First-principles data

- hydroxylated anatase TiO$_2$(001) slab with 4.7 terminally bound OH per nm² of surface, surface Ti atom (bonded to 6 O; 1.5 Å below the adsorbate-free surface's top heavy atom) beside reacted SiH2I2 (split into H2ISi (on O) and I (on Ti)), coverage 0.78 per nm²: HSE06 ΔSCF on r2SCAN+rVV10 geometries (remark: its lab check passed, but had no case like this; the real surface's full reconstruction is left out; other products may be lower; less sure, as electrons probably drifted into a level that the hole pulls down; less sure for a transition metal in a compound) core-level Ti 2p3/2 binding-energy shift (relative to the substrate's own line) -0.73 eV
- polar orthorhombic (Pca21) HfO2 with Sc on 6.25% of the cation sites and compensating vacancies on 1.56% of the O sites, (001) film at -2% biaxial strain, one quasi-random Hf30Sc2O63 cell, uniform polarization reversal with oxygen crossing the cation planes, through Pbcm: r2SCAN+rVV10 volume per cation site (at the transition state) 32.05 Å³, theoretical band gap (at the transition state) 3.5 eV
- low-density amorphous InGaZnO$_4$ (4.75 g/cm³), O atom (neighbours Zn at 1.90 Å (which has 3 O), In at 2.10 Å (5 O), In at 2.10 Å (6 O)), defect-free, quenched sample 6, 1 eV broadening, energy scale calibrated to ZnO's measured peak: LAK with a full core hole on r2SCAN geometries (remark: such values missed their lab check; a learned potential made the glass) onset of the O K-edge absorption (where the cross-section reaches 0.25 Mb) 531.38 eV, centroid of the O K-edge absorption (over 528 to 548 eV) 538.24 eV, peak energy of the O K-edge absorption (1st of 3 peaks) 532.8 eV, peak energy of the O K-edge absorption (2nd of 3 peaks) 539.3 eV, peak energy of the O K-edge absorption (3rd of 3 peaks) 543.7 eV
- clean Si(100)-p(2×2) surface with asymmetric dimers, C atom (bonded to N and 3 C) of intact adsorbed Ta(NtBu)(NEt2)3, coverage 0.42 per nm²: r2SCAN on r2SCAN+rVV10 geometries (remark: at best metastable, as a reacted form is lower) Bader charge of C (ground state) 0.44 e, Bader charge of C (with the core hole, counting its charge) -0.67 e, adsorbate's gain of Bader electrons with the core hole (which overstates the charge transfer) 0.24
- amorphous Ga-Zn-O with Ga:Zn = 5:1, Ga atom (with a share of the trapped electrons; neighbours O at 1.86, 1.91 and 1.93 Å; nearest metal Ga at 2.54 Å; 3.04 Å from the defect) at interstitial H (charge -1; as a hydroxyl; nearest metals Ga at 2.3 Å, Ga at 2.3 Å, Zn at 3.0 Å, Ga at 3.0 Å and Ga at 3.1 Å): LAK ΔSCF on r2SCAN geometries (remark: not checked against measurements; a learned potential made the glass; the structure isn't a minimum in HSE06; metals trap two of the electrons; without the cell's charged background, about 0.2 eV higher per unit of positive charge) core-level Ga 2p binding-energy shift (relative to its element's mean in the defect-free film) -0.52 eV
- Mo monomer at an A step (square microfacet) on Au(111): transition-state theory on RPBE with r2SCAN+rVV10's prefactor (remark: the same calculation in r2SCAN+rVV10 missed its lab check on barriers; the adatom is metastable, as it's lower once it enters or rearranges the surface; the prefactor is assumed, and may be tenfold off; only a scale, as the barrier is under 3 kT) rate per path of descending the step by exchange (25 °C) 1.3e+12 s⁻¹, rate per path of descending the step by exchange (100 °C) 1.3e+12 s⁻¹, rate per path of descending the step by exchange (250 °C) 1.3e+12 s⁻¹, rate per path of descending the step by exchange (400 °C) 1.3e+12 s⁻¹
- wurtzite AlN with Ga on 16.7% of the cation sites and Lu on 16.7% of the cation sites, stress-free, one quasi-random Al32Ga8Lu8N48 cell, lowest unconstrained path found for polarization reversal in 48 formula units: r²SCAN (remark: not checked against measurements) switching barrier 69.8 meV per formula unit
- amorphous indium gallium zinc oxide with an atomic ratio of In:Ga:Zn = 2:1:3, O atom (of a hydroxyl; neighbours Zn at 1.97 Å (which has 4 O), Zn at 1.97 Å (4 O), Zn at 2.10 Å (4 O); H at 0.986 Å; 0.99 Å from the defect) at interstitial H (charge +1; as a hydroxyl; nearest metals Zn at 2.4 Å, Zn at 2.5 Å, Zn at 2.6 Å, Ga at 2.9 Å and Zn at 3.2 Å): LAK on r2SCAN geometries (remark: such values missed their lab check; a learned potential made the glass; includes a lasting rearrangement of the glass) quadrupole coupling C_Q of ¹⁷O -5.34 MHz, field-gradient asymmetry η 0.43
- Y$_3$Al$_5$O$_{12}$ garnet, Pd$_{Y}$: r²SCAN (remark: the spin is unsure) unpaired electrons (charge +2) 1, unpaired electrons (charge 0) 1, unpaired electrons (charge -2) 1, unpaired electrons (charge -3) 0.0, local moment on the Pd atom (charge +2, in its PAW sphere) 0.07 μB, local moment on the Pd atom (charge 0, in its PAW sphere) 0.63 μB
- tetragonal GeO$_2$, N$_{O}$-As$_{Ge}$, charge +1, spin 1/2, about Cs symmetry, nucleus: Ge with 5 O at 1.85 to 1.94 Å and 1 N at 1.93 Å, 1.93 Å from the atom with the most spin: HSE06 (remark: the isotropic part lacks core polarization) principal ⁷³Ge hyperfine value (smallest in size) 16.4 MHz, principal ⁷³Ge hyperfine value (middle in size) 16.7 MHz, principal ⁷³Ge hyperfine value (largest in size) 18.0 MHz
- hexagonal Ru in P6$_3$/mmc, No. 194, atomic B_ads on the (0001) face, unreconstructed, with the B step (close-packed, with a triangular microfacet), on the vicinal (01-19) surface with terraces 10.5 Å wide on average, between A and B steps in turn, one B per 8.1 Å of step, with B in the terrace's middle, in an fcc hollow, bonded to 3 Ru of the terrace: PBEsol height above the unrelaxed terrace 1.21 Å, shortest B-Ru distance 2.02 Å
- aqueous SiF$_3$-NHCH$_3$ + OH⁻ reaction (Si–N cleavage, SiCN cluster model), 3 further explicit waters, etchant at 1 mol/L, associative path: ωB97M-V/SMD//B3LYP-D4 (remark: this method missed its lab check; in ωB97M-V/SMD it lies below a neighboring minimum, so is no barrier from that side) Gibbs energy of the second transition state relative to the separated reactants (2 H transfers, 25 °C) 12.2 kJ/mol
- W(NtBu)2(NMe2)2 adsorbed on Si0.5Ge0.5(100), with OH on each dimer's Si and H on its Ge, on alternate sides of the row, coverage 0.41 per nm², intact: r2SCAN+rVV10 (remark: one random arrangement of the alloy) net Bader charge on the adsorbate 0.04 e, vacuum level shift on adsorption -0.12 eV
- reaction Co(acac)2(g) + 2 SiH4(g) → CoSi2(s) + 2 CH3CCH(g) + 2 HCHO(g) + 2 CO(g) + 5 H2(g), acac: acetylacetonate: optB88-vdW//rev-vdW-DF2 (remark: this method missed its lab check, putting depositions too far uphill) electronic reaction energy 6.90 eV, reaction free energy with each gas at 1 bar (200 °C) 0.54 eV, reaction free energy with each gas at 1 bar (300 °C) -0.61 eV, reaction free energy with each gas at 1 bar (400 °C) -1.77 eV
- the reaction AlH(CH3)2* → AlH(CH3)* + CH3* on Al/Ni-terminated NiAl(110) precovered with 1.2 iPr-dad per nm², 1.64 nm² cell, iPr-dad: 1,4-diisopropyl-1,4-diazabutadiene: optB88-vdW//rev-vdW-DF2 (remark: this method puts whole depositions too far uphill) reaction energy (each species adsorbed separately) 0.48 eV
- GaEt3 adsorbed on bare β-Si3N4(0001), coverage 0.67 per nm², intact: r2SCAN+rVV10 (remark: partly dissociated, with a bond stretched by over 18%; the surface is metastable, as it has a lower form; at best metastable, as a reacted form is lower in r2SCAN+rVV10) net Bader charge on the adsorbate -0.03 e, vacuum level shift on adsorption -1.14 eV
- one argon atom introduced into the amorphous Ru$_{50}$Ta$_{50}$ structure, in one cell, at the highest saddle of the easiest endless path, with nearby atoms Ta 2.51, Ta 2.60, Ru 2.66, Ta 2.80, Ru 2.93, Ta 3.19 Å away, without zero-point energy: RPBE on rescaled r2SCAN geometries (remark: not checked against measurements; for H in metallic glasses such barriers are mostly above the measured ones; a learned potential made the glass) activation energy of permeation (per atom, from Ar gas) 9.16 eV
- aqueous complexation reaction Pd(NO$_3$)(H$_2$O)$_3$⁺ + NO$_3$⁻ = Pd(NO$_3$)$_2$(H$_2$O)$_2$⁰ + H$_2$O, ligand, in any protonation state: nitrate: r2SCAN-D4/SMD//B3LYP-D4 with no outer waters (remark: the same calculation in ωB97M-V/SMD missed its lab check; the method's mean absolute error on like measurements is 10.1 log units) log10 of the binding constant at 25 °C 4.3
- cluster of 6 nickel atoms on a silanized, (101)-oriented α-cristobalite SiO$_2$ substrate with 2.4 trimethylsilyloxy and 2.4 OH groups per square nanometre, lowest form found, unreacted with the surface: PBEsol (remark: the same calculation in r2SCAN+rVV10 missed its lab check; may include a change of the surface itself; an atom lies within the surface; rests on an intact structure that is metastable against reacting with the surface) energy per atom relative to the bulk metal 2.14 eV, binding energy per atom against free atoms (positive if bound) 3.32 eV, energy to split into adsorbed clusters of 4 and 2 atoms 3.02 eV, energy to split into adsorbed clusters of 3 and 3 atoms 2.50 eV
- normal Si-Si bond close to the Si(001)/SiO$_2$ interface in model 3, 1.6 Å into the Si from interface 1, total charge 0, reaction: Si-Si + NH3 → Si-NH2 + H-Si: RPBE (remark: one path at one site in one model; more than one step, with one saddle converged; not checked against measurements) forward barrier 2.75 eV, reverse barrier 1.50 eV
- intermediate in the aqueous cleavage of the Ti-N bond of TiF3-NHTi(OH)3 (a cluster model of the oxidised surface of a nitride of Ti) by F⁻, 3 further explicit waters, etchant at 1 mol/L, a path on which the metal first binds the new group; at this point: with the bond whole and a new group other than water on the metal: B3LYP-D4/C-PCM Ti-N distance (bond to the leaving group) 2.126 Å, Ti-O distance (new bond) 2.124 Å, angle between the new bond and the bond to the leaving group 86 degrees
- adsorbate-free W(110), Zn atom (bonded to 2 C, and to 4 W of the surface) of intact adsorbed ZnEt2, coverage 0.88 per nm²: PBEsol ΔSCF on r2SCAN+rVV10 geometries (remark: its lab check passed, but had no case like this; its calibration, in a metal, may not carry over; at best metastable, as a reacted form is lower) core-level Zn 2p3/2 binding energy (from the Fermi level, calibrated to one measured line) 1021.17 eV
- monoclinic HfO$_2$(001) film on an amorphous SiO$_2$ substrate, Hf atom (bonded to 6 O at 2.02 to 2.64 Å and 1 Si at 2.69 Å; 1.9 Å from the defect's centre; 1.1 Å into the monoclinic HfO2 from the interface) at an O vacancy (charge -1; spin moment 1 μB; 0.6 Å into the amorphous SiO2 from the interface) in a stack: PBEsol ΔSCF on HSE06 geometries (remark: atoms' shifts narrowly missed their lab check; one small model of the interface; the frozen core made Hf's shifts 21% too large in test molecules) initial-state part of the Hf 4f shift (relative to the same atom without the defect) -0.93 eV, final-state (screening) part of the Hf 4f shift (relative to the same atom without the defect) -0.63 eV
- ferroelectric o-phase (Pca21) Hf$_{0.5}$Zr$_{0.5}$O$_2$ (001) layer between two grounded O-terminated RuO$_2$ (100) contacts, 10 cation planes thick, ordered alloy, rutile RuO2 strained to fit the film, abrupt single-domain model, polarization counted from cubic fluorite, planes counted from the interface that the polarization points away from: r2SCAN+rVV10 (remark: not checked against measurements) mean cation Bader charge in cation plane 7 2.67 e, mean cation Bader charge in cation plane 8 2.67 e, mean cation Bader charge in cation plane 9 2.66 e, mean cation Bader charge in cation plane 10 2.62 e
- Si(CH$_3$)(NH$_2$)$_2$-NHSiH$_3$ + OH⁻ + N(CH$_3$)$_4$⁺ reaction (aqueous, Si-N cleavage, SiCN cluster model), 3 further explicit waters, etchant at 1 mol/L, its parts already together, associative path: ωB97M-V/SMD//B3LYP-D4 (remark: this method missed its lab check; ωB97M-V's Si-N barriers are far below those from measured etch rates) Gibbs energy barrier at 25 °C (largest rise from the reactants or any minimum reached first) 71.3 kJ/mol, log10 of the Eyring rate per bond in s⁻¹ (25 °C, 1 mol/L of preassociated etchant) 0.3
- the reaction SiH2Cl2* → SiHCl2* + H* on Ni-terminated δ-Ni2Si(100) (axes b < a < c) precovered with 2.9 CH2CHCH2 per nm², 1.05 nm² cell: harmonic transition-state theory on r2SCAN+rVV10//rev-vdW-DF2 (remark: the same calculation in rev-vdW-DF2 missed its lab check on clean surfaces' barriers; the layer rearranges into a higher form than its reference, and a lower one may exist) log10 of the forward rate constant in s⁻¹ (200 °C) 12.5, log10 of the forward rate constant in s⁻¹ (300 °C) 12.6, log10 of the forward rate constant in s⁻¹ (400 °C) 12.7, log10 of the backward rate constant in s⁻¹ (300 °C, per site at unit coverages) 12.7, log10 of the reaction probability per collision from the gas (300 °C, if the layer doesn't block it) 0.0
- amorphous HfO$_2$/amorphous Al$_2$O$_3$ heterostructure, O atom (bonded to 3 Al at 1.80 to 1.86 Å; 4.1 Å from the defect's centre; 2.8 Å into the amorphous Al2O3 from the interface) at interstitial H (charge -1; 0.1 Å into the amorphous HfO2 from the interface) in a stack: PBEsol ΔSCF on HSE06 geometries (remark: atoms' shifts narrowly missed their lab check; one small model of the interface; includes a wider rearrangement of the stack) core-level O 1s binding-energy shift (relative to the mean line inside the amorphous Al2O3 without the defect) -0.30 eV, initial-state part of the O 1s shift (relative to the mean line inside the amorphous Al2O3 without the defect) -0.40 eV, final-state (screening) part of the O 1s shift (relative to the mean line inside the amorphous Al2O3 without the defect) 0.10 eV
- adsorbate-free Mo(110), band of the rock of CH3 bonded to Mo and Si (mixed with the rock of CH3 bonded to Si; the highest in wavenumber of 3 such; one mode per cell) at the reacting site after the step SiHMe3 → SiMe3* + H*, 1.1 nm² cell: PBEsol (remark: not checked against measurements; the product may have lower forms) infrared intensity (per cell, field normal to the surface) 27 km/mol
- amorphous Ga$_2$O$_3$, Ga atom (neighbours O at 1.89, 1.91, 1.91, 1.96 and 2.05 Å; nearest metal Ga at 2.86 Å; 2.16 Å from the defect) at an O vacancy (charge +2; the missing O was bonded to 4 Ga; nearest metals Ga at 2.1 Å, Ga at 2.2 Å, Ga at 2.3 Å, Ga at 2.5 Å and Ga at 3.4 Å): LAK on r2SCAN geometries (remark: such values missed their lab check; a learned potential made the glass) quadrupole coupling C_Q of ⁷¹Ga 14.9 MHz, field-gradient asymmetry η 0.51
- fluorinated wurtzite ZnO(10$\bar{1}$0) slab, 11.9 F per nm², O atom (in C5HF6O2; bonded to C, and to Zn of the surface) of reacted hexafluoroacetylacetone (enol) (split into C5HF6O2 (on Zn) and H (on O)), coverage 0.75 per nm²: r2SCAN+rVV10 (remark: the surface is metastable, as it has a lower form; other products may be lower) bond length O-C 1.26 Å, bond length O-Zn (to the surface) 2.13 Å, height above the adsorbate-free surface's top heavy atom -0.3 Å
- Ge, Co$_{Ge}$, at the measured lattice, charge -1, spin 1, about C3v symmetry, nucleus: Ge with 4 Ge at 2.44 to 2.46 Å, 3.99 Å from the atom with the most spin, mean of 3 alike: HSE06 (remark: sensitive to the k-mesh; the isotropic part lacks core polarization) isotropic ⁷³Ge hyperfine coupling a -2.28 MHz, axial ⁷³Ge hyperfine coupling b (A∥ = a + 2b) 0.54 MHz
- 4H-SiC, S$_{C}$-Be$_{Si}$, 4H polytype, charge +1, spin 1/2, on the hexagonal site of Si and the quasi-cubic site of C, about C1 symmetry, nucleus: Si with 4 C at 1.87 to 1.90 Å, 1.87 Å from the atom with the most spin: PBEsol on HSE06 geometries net spin on the atom (in its Voronoi cell) 0.008 electrons